Formula; Case; Theory; Remark; Energy change from the bare film (per pair of charges put on the faces, taking up H2O, negative if favorable) [eV]
freestanding (101)-oriented Hf0.5Zr0.5O2 thin film 8 cation layers thick, cut from the ferroelectric orthorhombic Pca2_1 phase; P ∥ c, Hf/Zr layer-ordered, ε = +3% biaxial, 1 OH⁻ on the +P face and 1 H⁺ on the −P face per 39 Å²; LDA on r2SCAN+rVV10 geometries; "not checked against measurements; includes the effect of the field from its faces' net charge; the bare film is only metastable"; -2.389
freestanding (001)-oriented ZrO2 thin film 3 cation layers thick, cut from the ferroelectric orthorhombic Pca2_1 phase; polarization along c, 1 OH⁻ adsorbed on the positive surface and 1 H⁺ on the negative surface per 27 Å² cell; r2SCAN+rVV10; "not checked against measurements; the bare film is only metastable"; -3.418